## CdPb2S3 in I4/mmm, #139
PBE0-1/3+SOC results
theoretical band gap: 1.8 eV

## TiPt in P4/mmm, #123
HISS results
electronic DOS in a window of about ±0.4 eV centered on the Fermi energy: 0.707 states/eV per atom

## C6F4Cl2 in P21/c
r2SCAN+D3(BJ)-ATM results
ΔHf: -0.7 eV/atom

## NiPt2IrMo4 in Amm2, #38
DFT-r2SCAN results
electronic DOS in a window of about ±0.2 eV centered on the Fermi energy: 0.911 states/eV per atom

## AuRbCs4O2Se in P4/mmm, #123
DFT-r2SCAN results
electron band mass: 0.91 m_0

## Al6Cu3Pt in P3m1, #156
PET-OMat-S (machine-learned potential) results
mean atomic volume: 15 Å³ per atom

## Li5PSe in P4/mmm, #123
DFT (LDA) results
mean atomic volume: 14 Å³ per atom

## ZrNbSi2Bi2 in P4mm, #99, -2.4% strain applied along the [001] axis
PET-MAD-S 1.6 (machine-learned potential) results
elastic strain energy: 3.496 meV/atom
uniaxial stress (tension positive): -2.441 GPa

## MoV2Se6 in P1, #1, ordered variant in P1
HSEsol results
remark: doubtful: it includes the strain energy of another functional's geometry
energy per atom referenced to the C2/m atomic arrangement: 7.311 meV/atom

## CoTaSc2 in Imm2, #44
DFT-r2SCAN results
vt (polycrystal): 2.780 km s⁻¹
elastic Debye temperature θD: 350.0 K

## Li6SrF8 in R-3, #148
HSEsol results
theoretical band gap: 9.7 eV

## MoW2Ge2Si4 in Fmm2, #42
DFT-PBEsol results
ΔHf: -0.3 eV/atom

## Sn4Cu2Ni in R-3m, #166
MACE-MPA-0 (machine-learned potential) results
remark: without LO-TO splitting
ω_max(Γ): 189 1/cm

## ordered Sn0.75Ge0.25O2 in C222, #21
DFT-PBEsol results
elastic Debye temperature θD: 436.9 K

## CoAg in P3m1
optB88-vdW results
electronic DOS in a window of about ±0.2 eV centered on the Fermi energy: 0.598 states/eV per atom
Fermi velocity averaged over the Fermi surface: 4.613 10⁵ m/s
spin polarization around the Fermi energy: -49.90 %
maximum local spin moment: 1.650 Bohr magnetons

## silicon(IV) fluoride in C2/c, #15, under biaxial strain of +1% in the (001) plane
vdW-DF-C09 results
elastic strain energy: 0.378 meV/atom
mean biaxial stress (tension positive): 0.500 GPa

## V2CoBa3O9 in P-3m1, #164
DFT (LDA) results
magnetic moment: 0.2 Bohr magnetons per atom

## Hf3Fe in Cmcm, +3% biaxial strain in the (001) plane, other dimensions held
CHGNet 0.3.0 (machine-learned potential) results
remark: doubtful: it relaxed to a cell whose proportions differ from the given one's by over 8%
elastic strain energy: 19.15 meV/atom
mean biaxial stress (tension positive): 5.013 GPa

## CrNi2Al in Pm-3m
DFT-r2SCAN results
remark: not the ground state
electronic DOS in a window of about ±0.4 eV centered on the Fermi energy: 0.698 states/eV per atom
spin polarization around the Fermi energy: 9.93 %
maximum local spin moment: 3.319 Bohr magnetons
energy per atom referenced to the Fm-3m atomic arrangement: 47.76 meV/atom

## Ru3CuGa4 in R-3m
MS-PBEl results
electronic DOS in a window of about ±0.2 eV centered on the Fermi energy: 0.257 states/eV per atom

## C2N2Se3 in Pnma, #62, under 3 GPa pressure
HSE06+D3(BJ) results
remark: doubtful
direction-averaged hole mass mh (harmonic mean): 1.058 m_0

## TiWS2Se2 in P-3m1, -0.5% biaxial strain in the (0001) plane
GFN1-xTB (tight binding) results
remark: doubtful: it relaxed to a cell whose proportions differ from the given one's by over 8%
mean atomic volume: 17 Å³ per atom

## Sc3In3Sb2Se4 in P-1
DFT-r2SCAN results
ΔHf: -1.0 eV/atom

## CoRhMnSi in F-43m, #216
TM results
electronic DOS in a window of about ±0.2 eV centered on the Fermi energy: 0.255 states/eV per atom
Fermi velocity averaged over the Fermi surface: 6.219 10⁵ m/s
spin polarization around the Fermi energy: 99.93 %
maximum local spin moment: 3.313 Bohr magnetons